Calculated properties

zinc aluminum bismuth telluride ZnAlBiTe (space group R3m, #160) | OFR2 | formation energy: -0.2 eV per atom
Fe₂Co₃Ni intermetallic (space group C2/m, #12) | SOGGA11 | formation energy: 0.0 eV per atom
K₂ScSbTe₂S₂ (space group P2/m, #10) | vdW-DF2 (remark: doubtful: it includes the strain energy of another functional's geometry) | formation energy: -1.1 eV per atom
P₂Se₅ (space group Fdd2, #43) | MS0 (remark: doubtful: it includes the strain energy of another functional's geometry) | formation energy: 0.0 eV per atom
ordered Ga₁.₅Al₁.₅PBi₂ (space group P3m1, #156) | HSE06 (remark: doubtful: it includes the strain energy of another functional's geometry) | formation energy: -0.1 eV per atom
magnesium aluminum silicide MgAl₂Si₂ (space group P3̄m1, #164) | LDA | formation energy: 0.0 eV per atom
Sr₄PoS₃ (space group Pm3̄m, #221) | r²SCAN | formation energy: -2.2 eV per atom
Mg₂Sc₆CO (space group Fm3̄m, #225) | WC | formation energy: -0.8 eV per atom
ordered Ba₀.₈Ca₀.₂S (space group I4/mmm, #139) | rVV10 (remark: doubtful: it includes the strain energy of another functional's geometry) | formation energy: -2.3 eV per atom
ordered Ta₀.₅Nb₀.₅C (space group I4₁/amd, #141) | r2SCAN+rVV10 (remark: doubtful: it includes the strain energy of another functional's geometry) | formation energy: -0.7 eV per atom
indium gallium arsenide InGa₅As₆ (space group P4̄m2, #115) | PET-MAD-S 1.6 (machine-learned potential) | formation energy: -0.4 eV per atom
Ta₂W₂Re intermetallic (space group I4mm, #107) | r²SCAN | formation energy: -0.2 eV per atom
ordered Na₀.₅K₁.₅S (space group P4̄m2, #115) | GAM | formation energy: -0.9 eV per atom
WRu2Zn (space group Fm-3m) | HSE06 (remark: doubtful: it includes the strain energy of another functional's geometry) | formation energy: -0.3 eV per atom
Hg₆ZnS₂Se₅ (space group R3m, #160) | HSE06 | formation energy: -0.4 eV per atom
FeGaGe (space group F-43m) | rSCAN (remark: doubtful: a missing or small moment may come from starting with too little spin, or none) | formation energy: 0.2 eV per atom
strontium calcium lead telluride Sr₂CaPbTe₄ (space group P2/m, #10) | HSE06 | formation energy: -1.5 eV per atom
hafnium oxide HfO₂ (space group Pnma, #62) | r2SCAN+D3(BJ)-ATM | formation energy: -3.8 eV per atom; vs measured: HfO2 (monoclinic, P21/c): formation enthalpy -1144.7 kJ/mol (298 K)
Ba₂CN₂Br₂ (space group C2/m, #12) | HSE06 | formation energy: -1.6 eV per atom
yttrium gallium aluminum nitride Y₂Ga₂AlN₅ (space group R3̄m, #166) | LDA (remark: doubtful: it includes the strain energy of another functional's geometry) | formation energy: -1.2 eV per atom
cesium magnesium antimonide CsMg₄Sb₃ (space group P4/mmm, #123) | vdW-DF3-opt1 | formation energy: -0.6 eV per atom
ordered ZnGe₀.₅Si₀.₅N₂ (space group Pm, #6) | PET-OMAD-S (machine-learned potential) | formation energy: -0.5 eV per atom
scandium indium calcium selenide ScInCaSe₃ (space group Cmcm, #63) | r²SCAN | formation energy: -1.5 eV per atom
lithium scandium gallium telluride Li₂ScGaTe₄ (space group I4̄, #82) | HSE06 (remark: doubtful: it includes the strain energy of another functional's geometry) | formation energy: -1.0 eV per atom
SnPb₅SiC (space group I4̄, #82) | vdW-DF-cx | formation energy: 0.7 eV per atom
SnSSe (space group P-3m1) | HSE06+D3(BJ) | formation energy: -0.5 eV per atom
barium molybdenum copper nitride Ba₂MoCuN (space group P4/mmm, #123) | MACE-MPA-0 (machine-learned potential) | formation energy: 0.0 eV per atom
Sc2AuCuGe2 (space group P3m1) | HSE06 (remark: doubtful: it includes the strain energy of another functional's geometry) | formation energy: -0.8 eV per atom
Cu₃TaS₃Se (space group R3m, #160) | r²SCAN | formation energy: -0.7 eV per atom
Au₃Sn intermetallic (space group Pmmn, #59) | MS-B86bl | formation energy: -0.1 eV per atom
In₃PAs₂ (space group Pmm2, #25) | GGA-PBEsol | formation energy: -0.2 eV per atom
Pt3In2S2 (space group R-3m) | HSE06 (remark: doubtful: it includes the strain energy of another functional's geometry) | formation energy: -0.5 eV per atom